Computed values

r2SCAN predicts that Zr2AgZn2 [P4/mbm, no. 127] has a plasma energy of 2.77 eV, an rms electron group velocity at E_F of 2.96 ×10⁵ m/s, a ρλ of 20.0 ×10⁻¹⁶ Ω m², a smallest principal plasma frequency of 2.23 eV, a largest principal plasma frequency of 3.63 eV and a ρ × λ (best axis) of 12.0 ×10⁻¹⁶ Ω m².
r2SCAN gives LaPd3Se4 [Pm-3n, no. 223] a plasma energy of 2.38 eV, an rms electron group velocity at E_F of 3.26 ×10⁵ m/s and a ρλ of 32.3 ×10⁻¹⁶ Ω m².
r2SCAN gives Ca3AlSi3 [C2/m, no. 12] a plasma energy of 1.60 eV, an rms electron group velocity at E_F of 2.92 ×10⁵ m/s, a ρλ of 61.9 ×10⁻¹⁶ Ω m², a smallest principal plasma frequency of 1.32 eV, a largest principal plasma frequency of 1.88 eV and a ρ × λ (best axis) of 47.3 ×10⁻¹⁶ Ω m².
r2SCAN gives SrPdAg3 [P21/m, no. 11] a plasma energy of 4.13 eV, an rms electron group velocity at E_F of 6.78 ×10⁵ m/s, a ρλ of 21.0 ×10⁻¹⁶ Ω m², a smallest principal plasma frequency of 3.96 eV, a largest principal plasma frequency of 4.38 eV and a ρ × λ (best axis) of 19.1 ×10⁻¹⁶ Ω m².
r2SCAN gives ScPdZn [Cmcm, no. 63] a plasma energy of 4.85 eV, an rms electron group velocity at E_F of 5.39 ×10⁵ m/s, a ρλ of 12.5 ×10⁻¹⁶ Ω m², a smallest principal plasma frequency of 4.30 eV, a largest principal plasma frequency of 5.71 eV and a ρ × λ (best axis) of 10.4 ×10⁻¹⁶ Ω m².
r2SCAN predicts that Zn11Ga17Al [Cm, no. 8] has a plasma energy of 4.57 eV, an rms electron group velocity at E_F of 6.64 ×10⁵ m/s, a ρλ of 16.8 ×10⁻¹⁶ Ω m², a smallest principal plasma frequency of 4.39 eV, a largest principal plasma frequency of 4.68 eV and a ρ × λ (best axis) of 16.0 ×10⁻¹⁶ Ω m².
r2SCAN gives TbNiSi2 [Cmcm, no. 63] a plasma energy of 4.75 eV, an rms electron group velocity at E_F of 6.26 ×10⁵ m/s, a ρλ of 14.6 ×10⁻¹⁶ Ω m², a smallest principal plasma frequency of 3.84 eV, a largest principal plasma frequency of 5.19 eV and a ρ × λ (best axis) of 12.5 ×10⁻¹⁶ Ω m².
r2SCAN gives AgAl3 [R-3m, no. 166] a plasma energy of 9.18 eV, an rms electron group velocity at E_F of 12.7 ×10⁵ m/s, a ρλ of 7.84 ×10⁻¹⁶ Ω m², a smallest principal plasma frequency of 9.00 eV, a largest principal plasma frequency of 9.54 eV and a ρ × λ (best axis) of 7.42 ×10⁻¹⁶ Ω m².
r2SCAN gives Ca6Zn5Si [Cmmm, no. 65] a plasma energy of 4.13 eV, an rms electron group velocity at E_F of 5.88 ×10⁵ m/s, a ρλ of 18.3 ×10⁻¹⁶ Ω m², a smallest principal plasma frequency of 3.69 eV, a largest principal plasma frequency of 4.38 eV and a ρ × λ (best axis) of 16.3 ×10⁻¹⁶ Ω m².
r2SCAN gives WCrPt6 [P4/mmm] a plasma energy of 3.47 eV, an rms electron group velocity at E_F of 3.34 ×10⁵ m/s, a ρλ of 15.4 ×10⁻¹⁶ Ω m², a smallest principal plasma frequency of 2.53 eV, a largest principal plasma frequency of 3.86 eV and a ρ × λ (best axis) of 12.7 ×10⁻¹⁶ Ω m².
r2SCAN predicts that RhIrGa2 [P4/mmm, no. 123] has a plasma energy of 5.27 eV, an rms electron group velocity at E_F of 5.76 ×10⁵ m/s, a ρλ of 14.2 ×10⁻¹⁶ Ω m², a smallest principal plasma frequency of 5.21 eV, a largest principal plasma frequency of 5.29 eV and a ρ × λ (best axis) of 13.7 ×10⁻¹⁶ Ω m².
r2SCAN gives La3Mo2N6 [I4/mmm, no. 139] a plasma energy of 3.55 eV, an rms electron group velocity at E_F of 4.25 ×10⁵ m/s, a ρλ of 18.2 ×10⁻¹⁶ Ω m², a smallest principal plasma frequency of 1.20 eV, a largest principal plasma frequency of 4.26 eV and a ρ × λ (best axis) of 12.7 ×10⁻¹⁶ Ω m².
r2SCAN predicts that Ta6NiRh5 [Immm, no. 71] has a plasma energy of 6.08 eV, an rms electron group velocity at E_F of 5.52 ×10⁵ m/s, a ρλ of 7.79 ×10⁻¹⁶ Ω m², a smallest principal plasma frequency of 5.85 eV, a largest principal plasma frequency of 6.21 eV and a ρ × λ (best axis) of 7.17 ×10⁻¹⁶ Ω m².
r2SCAN gives YScAu2Ga2 [P-3m1] a plasma energy of 4.34 eV, an rms electron group velocity at E_F of 6.49 ×10⁵ m/s, a ρλ of 18.1 ×10⁻¹⁶ Ω m², a smallest principal plasma frequency of 4.18 eV, a largest principal plasma frequency of 4.42 eV and a ρ × λ (best axis) of 16.4 ×10⁻¹⁶ Ω m².
r2SCAN gives TbS2 [P4/nmm] a plasma energy of 5.42 eV, an rms electron group velocity at E_F of 12.8 ×10⁵ m/s, a ρλ of 21.5 ×10⁻¹⁶ Ω m², a smallest principal plasma frequency of 0.21 eV, a largest principal plasma frequency of 6.63 eV and a ρ × λ (best axis) of 14.3 ×10⁻¹⁶ Ω m².
r2SCAN predicts that Zn5Ga4 [I4/mmm, no. 139] has a plasma energy of 9.45 eV, an rms electron group velocity at E_F of 12.8 ×10⁵ m/s, a ρλ of 7.68 ×10⁻¹⁶ Ω m², a smallest principal plasma frequency of 8.89 eV, a largest principal plasma frequency of 9.71 eV and a ρ × λ (best axis) of 7.62 ×10⁻¹⁶ Ω m².
r2SCAN predicts that YTiPd6 [P4/mmm] has a plasma energy of 3.72 eV, an rms electron group velocity at E_F of 6.12 ×10⁵ m/s, a ρλ of 23.4 ×10⁻¹⁶ Ω m², a smallest principal plasma frequency of 3.70 eV, a largest principal plasma frequency of 3.74 eV and a ρ × λ (best axis) of 22.8 ×10⁻¹⁶ Ω m².
r2SCAN predicts that Sc3Pd5 [Cmmm] has a plasma energy of 3.57 eV, an rms electron group velocity at E_F of 4.04 ×10⁵ m/s, a ρλ of 17.0 ×10⁻¹⁶ Ω m², a smallest principal plasma frequency of 3.33 eV, a largest principal plasma frequency of 3.93 eV and a ρ × λ (best axis) of 14.1 ×10⁻¹⁶ Ω m².
r2SCAN predicts that Hf4NiGe [I422, no. 97] has a plasma energy of 3.10 eV, an rms electron group velocity at E_F of 2.32 ×10⁵ m/s, a ρλ of 13.6 ×10⁻¹⁶ Ω m², a smallest principal plasma frequency of 2.60 eV, a largest principal plasma frequency of 3.91 eV and a ρ × λ (best axis) of 10.4 ×10⁻¹⁶ Ω m².
r2SCAN gives GdFeC2 [Amm2] a plasma energy of 0.70 eV, an rms electron group velocity at E_F of 1.68 ×10⁵ m/s, a ρλ of 184 ×10⁻¹⁶ Ω m², a smallest principal plasma frequency of 0.53 eV, a largest principal plasma frequency of 0.80 eV and a ρ × λ (best axis) of 141 ×10⁻¹⁶ Ω m².
r2SCAN gives Sr3PtZn3 [C2/m, no. 12] a plasma energy of 2.98 eV, an rms electron group velocity at E_F of 3.87 ×10⁵ m/s, a ρλ of 24.8 ×10⁻¹⁶ Ω m², a smallest principal plasma frequency of 2.23 eV, a largest principal plasma frequency of 3.49 eV and a ρ × λ (best axis) of 19.0 ×10⁻¹⁶ Ω m².
r2SCAN predicts that YAg7Zn5 [Imm2, no. 44] has a plasma energy of 5.32 eV, an rms electron group velocity at E_F of 6.99 ×10⁵ m/s, a ρλ of 13.1 ×10⁻¹⁶ Ω m², a smallest principal plasma frequency of 5.08 eV, a largest principal plasma frequency of 5.69 eV and a ρ × λ (best axis) of 11.7 ×10⁻¹⁶ Ω m².
r²SCAN+rVV10 gives Y4PI5 [C2/m, no. 12] a plasma energy of 1.82 eV, an rms electron group velocity at E_F of 3.70 ×10⁵ m/s, a ρλ of 64.1 ×10⁻¹⁶ Ω m², a smallest principal plasma frequency of 0.64 eV, a largest principal plasma frequency of 2.97 eV and a ρ × λ (best axis) of 26.6 ×10⁻¹⁶ Ω m².
r2SCAN gives SrYGa2 [P4/mmm] a plasma energy of 4.45 eV, an rms electron group velocity at E_F of 6.61 ×10⁵ m/s, a ρλ of 17.4 ×10⁻¹⁶ Ω m², a smallest principal plasma frequency of 3.39 eV, a largest principal plasma frequency of 4.90 eV and a ρ × λ (best axis) of 14.4 ×10⁻¹⁶ Ω m².
r²SCAN+rVV10 predicts that Sc5Se8 [C2/m, no. 12] has a plasma energy of 2.03 eV, an rms electron group velocity at E_F of 3.25 ×10⁵ m/s, a ρλ of 41.0 ×10⁻¹⁶ Ω m², a smallest principal plasma frequency of 1.63 eV, a largest principal plasma frequency of 2.22 eV and a ρ × λ (best axis) of 34.7 ×10⁻¹⁶ Ω m².
r2SCAN predicts that V8Fe [I4/mmm, no. 139] has a plasma energy of 5.30 eV, an rms electron group velocity at E_F of 3.60 ×10⁵ m/s, a ρλ of 7.06 ×10⁻¹⁶ Ω m², a smallest principal plasma frequency of 4.63 eV, a largest principal plasma frequency of 6.43 eV and a ρ × λ (best axis) of 4.50 ×10⁻¹⁶ Ω m².
r2SCAN gives MoNiB [Pnma] a plasma energy of 3.02 eV, an rms electron group velocity at E_F of 2.43 ×10⁵ m/s, a ρλ of 14.3 ×10⁻¹⁶ Ω m², a smallest principal plasma frequency of 3.01 eV, a largest principal plasma frequency of 3.03 eV and a ρ × λ (best axis) of 13.7 ×10⁻¹⁶ Ω m².
r2SCAN predicts that LaRhPtIn2 [P4/nmm, no. 129] has a plasma energy of 3.88 eV, an rms electron group velocity at E_F of 4.87 ×10⁵ m/s, a ρλ of 17.4 ×10⁻¹⁶ Ω m², a smallest principal plasma frequency of 3.23 eV, a largest principal plasma frequency of 4.17 eV and a ρ × λ (best axis) of 14.7 ×10⁻¹⁶ Ω m².
r2SCAN gives CaPd6Ag5 [Immm, no. 71] a plasma energy of 4.75 eV, an rms electron group velocity at E_F of 6.15 ×10⁵ m/s, a ρλ of 15.2 ×10⁻¹⁶ Ω m², a smallest principal plasma frequency of 4.58 eV, a largest principal plasma frequency of 4.93 eV and a ρ × λ (best axis) of 13.9 ×10⁻¹⁶ Ω m².
r2SCAN predicts that Sc2Rh4Pt2B [I4/mmm, no. 139] has a plasma energy of 4.65 eV, an rms electron group velocity at E_F of 4.06 ×10⁵ m/s, a ρλ of 9.78 ×10⁻¹⁶ Ω m², a smallest principal plasma frequency of 4.52 eV, a largest principal plasma frequency of 4.72 eV and a ρ × λ (best axis) of 9.48 ×10⁻¹⁶ Ω m².
r2SCAN predicts that Cu12Zn3Ga [P4/mmm] has a plasma energy of 8.01 eV, an rms electron group velocity at E_F of 10.2 ×10⁵ m/s, a ρλ of 8.12 ×10⁻¹⁶ Ω m², a smallest principal plasma frequency of 7.77 eV, a largest principal plasma frequency of 8.13 eV and a ρ × λ (best axis) of 7.80 ×10⁻¹⁶ Ω m².
r2SCAN gives Sr2MgRh4Sn3 [P-4m2] a plasma energy of 3.68 eV, an rms electron group velocity at E_F of 5.18 ×10⁵ m/s, a ρλ of 19.2 ×10⁻¹⁶ Ω m², a smallest principal plasma frequency of 3.39 eV, a largest principal plasma frequency of 3.82 eV and a ρ × λ (best axis) of 17.4 ×10⁻¹⁶ Ω m².